With DFT (r2SCAN), we obtain for Cu on the Ge site in Sc2CoAl4Ge2 in I4/mmm (site fraction 1/8) a density of states N(E) averaged over approximately EF ± 0.4 eV of 0.337 states/eV per atom.